First-principles data

* Sc3GaN4 (space group C2/m), tin substitutional on gallium (SnGa), on 1 of 4 sublattice sites: DFT-r2SCAN cell parameter a 10.41 Å, lattice constant b 3.147 Å, unit-cell parameter c 5.474 Å, average bond length at the dopant site (6 nearest neighbors) 2.219 Å, lattice volume change on a per-atom basis 1.272 %
* GeSiC2 (space group R3m), neutral vacancy on the silicon sublattice (VSi), cell size N_atoms = 28: GFN1-xTB (tight binding) calculated E_gap (HOMO-LUMO) 0.218 eV
* MoRh4Pt4 (space group I4/mmm): DFT-PBEsol incompressibility 297 GPa
* Ca5AuZn4(1 1 0) slab (space group P4/mmm), 10.2 Å thick: SG4 calculated band gap Eg 0.00 eV
* Zr5TiN6 (space group P-3m1), hafnium substitutional on titanium (HfTi), on 1 of 4 sublattice sites: r²SCAN+SOC (remark: doubtful: it includes the strain energy of another functional's geometry) substitutional energy -0.19 eV
* TiRuO3 (space group P21/m): DFT-HSE06 formation enthalpy -2.02 eV per atom
* MgBi2Te4 (space group R-3m), neutral vacancy on the bismuth sublattice (VBi), cell size N_atoms = 28: DSH calculated largest energy gap near the Fermi level 1.038 eV, calculated E_gap (HOMO-LUMO) 0.000 eV, maximum local spin moment 0.341 μ_B
* Ta3Sn (space group P4/mmm): r²SCAN+rVV10 N(E) within ~0.4 eV of EF 0.647 states/eV per atom
* PdAu4SnAs2 (space group Immm): PET-MAD-S 1.6 (machine-learned potential) elastic Debye temperature θD 97.95 K
* CsAu2F7 (space group C2/c): PET-MAD-S 1.6 (machine-learned potential) V/N 18.7 Å3/atom
* Ti2GaN (space group P63/mmc), indium substitutional on titanium (InTi), doped with 6.25% indium: DFT-HSE06 N(E) within ~0.4 eV of EF 0.323 states/eV per atom
* SmAsTe(0 1 0) slab (space group Pnma), 8.1 Å thick: DFT-PBEsol γ_surf 0.82 J/m^2
* Ti3Co5B2 (space group P4/mbm), neutral vacancy on the titanium sublattice (VTi) (8-fold site), cell size N_atoms = 40: DFT-r2SCAN average displacement of first-nearest-neighbor atoms away from the defect site -0.041 Å, maximum change in position of a host atom 0.100 Å
* Cd3HgSe2Te2 (space group Amm2): DFT-PBEsol incompressibility 46 GPa
* Y2MnSnO6 (space group R3), neutral H interstitial, 40-atom cell: PBEsol+DMFT maximum long-time d-shell magnetic moment in the paramagnetic phase 4.825 μ_B, largest unscreened (instantaneous) d-shell local moment 4.844 μ_B
* HfVZrCrN4 (space group Pmm2): DFT (LDA) calculated band gap Eg 0.00 eV